{"formula": "host O atom near the interface of a-HfO2 on a-In2O3", "case": "5.4 Å into the amorphous HfO2 from interface 1, total charge +1, reaction: O-H → H on another O, sought towards the channel's middle", "xc": "DFT (r2SCAN)", "remark": "one path at one site in one model; only H's modes are counted; not checked against measurements", "zero-point correction to the forward barrier (with hydrogen) [eV]": -0.144, "zero-point correction to the forward barrier (with deuterium) [eV]": -0.102, "zero-point correction to the reverse barrier (with hydrogen) [eV]": -0.142, "zero-point correction to the reverse barrier (with deuterium) [eV]": -0.101, "zero-point correction to the reaction energy (with hydrogen) [eV]": -0.002, "zero-point correction to the reaction energy (with deuterium) [eV]": -0.001}
{"formula": "α-cristobalite SiO2 (101) with silanol number α_OH = 4.9 nm⁻² (single silanols)", "case": "O atom (in C3H8ClOSi; bonded to H and Si; accepting an H bond from O, donating an H bond to O) of the adsorbed product of the step O-Si(nPr)Cl2* + H2O → O-Si(nPr)Cl(OH)* + HCl (earlier: Si(nPr)Cl3 binds at O-H and loses Cl as HCl), coverage 0.61 per nm²", "xc": "HSE06 ΔSCF on r2SCAN+rVV10 geometries", "remark": "not checked against measurements; the product may have lower forms", "core-level O 1s binding-energy shift (relative to O bonded to 2 H in gaseous H2O) [eV]": -1.65}
{"formula": "Mo (110), bare", "case": "reaction MoO2(acac)2 → C10H13MoO6* + H* (by C-H scission; MoO2(acac)2 = bis(acetylacetonato)dioxomolybdenum) at a full inhibitor layer of butanethiol (bound by BuSH → C4H9S* + ½ H2; 5.9 per nm²), less one molecule per cell,, 1.54 nm² cell", "xc": "optB88-vdW//r2SCAN+rVV10", "remark": "not checked against measurements; a product has no bond to the surface, and might desorb", "reaction energy (from the separated reactants to the adsorbed products) [eV]": -0.17}
{"formula": "CHCHCHCHC(ads) → CCHCHCHC(ads) + H(ads) on the Co(0001) surface", "xc": "harmonic transition-state theory on optB88-vdW//rev-vdW-DF2", "remark": "the same calculation in rev-vdW-DF2 missed its lab check on barriers", "log10 of the forward rate constant in s⁻¹ (200 °C)": 11.5, "log10 of the forward rate constant in s⁻¹ (300 °C)": 11.9, "log10 of the forward rate constant in s⁻¹ (400 °C)": 12.2, "log10 of the backward rate constant in s⁻¹ (300 °C, per site at unit coverages)": 7.4}
{"formula": "substitutional Al on the Ni site in amorphous Ni50Zr50", "case": "mean over sites", "xc": "DFT (r2SCAN)", "remark": "this method missed its lab check; a learned potential made the glass; some hops differ from the host atom's; only 2 sites gave a value; sites were chosen for an easy hop of the host's atom", "activation energy of the vacancy hop relative to Ni's own (barrier difference less binding) [eV]": -0.20}
{"formula": "gaseous Ta(N(CH3)2)F4", "xc": "ωB97X-D3(BJ)", "dipole moment [D]": 4.15}
{"formula": "a free-standing (101) film of 5 cation layers cut from monoclinic (P21/c) Hf0.5Zr0.5O2", "case": "Hf and Zr in alternate planes, bare", "xc": "r2SCAN+rVV10", "remark": "not checked against measurements", "surface stress along the cell's 5.21 Å edge (positive if tensile) [N/m]": 1.80, "surface stress perpendicular to the cell's 5.21 Å edge (positive if tensile) [N/m]": 0.95, "magnitude of the shear surface stress along the cell's 5.21 Å edge [N/m]": 0.75}
{"formula": "Si_3≡C• defect near the interface of SiO2 on the polar faces of 4H-SiC", "case": "0.8 Å into the 4H-SiC from interface 2, the C face, (000-1), of 4H-SiC against SiO2, total charge 0, reaction: C-H + HCl → C-Cl + H2", "xc": "DFT (r2SCAN)", "remark": "one path at one site in one model; only H's modes are counted, with one too many at the saddle; not checked against measurements", "zero-point correction to the forward barrier (with hydrogen) [eV]": -0.104, "zero-point correction to the forward barrier (with deuterium) [eV]": -0.074, "zero-point correction to the reverse barrier (with hydrogen) [eV]": 0.054, "zero-point correction to the reverse barrier (with deuterium) [eV]": 0.038, "zero-point correction to the reaction energy (with hydrogen) [eV]": -0.158, "zero-point correction to the reaction energy (with deuterium) [eV]": -0.112}
{"formula": "amorphous Al2O3 with 7.2 OH/nm²", "case": "Mo(CO)6 adsorbed on a full inhibitor layer of HCOOH (bound by HCOOH + OH* → CHO2* + H2O; 4.5 per nm²), less one molecule per cell,, 1.11 nm² cell", "xc": "transition-state theory on HSE06-D3(BJ)//r2SCAN+rVV10", "remark": "not checked against measurements; one patch of a glass that a learned potential made; the slab has a lower form; with estimated vibrations", "Arrhenius activation energy of molecular desorption (250 °C) [eV]": 0.63, "log10 of the rate constant of molecular desorption in s⁻¹ (150 °C)": 8.9, "log10 of the rate constant of molecular desorption in s⁻¹ (250 °C)": 10.4, "log10 of the rate constant of molecular desorption in s⁻¹ (350 °C)": 11.3}
{"formula": "monoclinic (P21/c) ZrO2 with Lu on 6.25% of the cation sites and compensating vacancies on 1.56% of the O sites", "case": "stress-free, one quasi-random Zr30Lu2O63 cell", "xc": "r2SCAN+rVV10", "density [g/cm³]": 6.026, "effective polar phonon frequency [cm-1]": 346}
{"formula": "3C-SiC", "sg": "#216", "case": "Si-site B paired with Si-site B, in its lowest form at each charge", "xc": "DFT (r2SCAN)", "remark": "not checked against measurements", "relaxation volume (charge 0) [Å³]": -9.8, "slope of the formation energy with tensile biaxial strain in the (001) plane (charge 0, minimum over orientations) [meV/%]": 175, "slope of the formation energy with tensile biaxial strain in the (001) plane (charge 0, maximum over orientations) [meV/%]": 211, "slope of the formation energy with tensile strain under uniaxial stress along [110] (charge 0, minimum over orientations) [meV/%]": 50, "slope of the formation energy with tensile strain under uniaxial stress along [110] (charge 0, maximum over orientations) [meV/%]": 135}
{"formula": "F at an interstitial site in amorphous In-Ga oxide (In:Ga = 1:5 at. ratio)", "case": "at a site where it rests at charge -1 as a fluoride ion, with F bonded to Ga at 1.99 Å, In at 2.20 Å, Fermi level at the conduction band minimum, against ½F2", "xc": "HISS", "remark": "a learned potential made the glass; not checked against measurements; one site in one model", "formation energy (charge -1) [eV]": -4.15}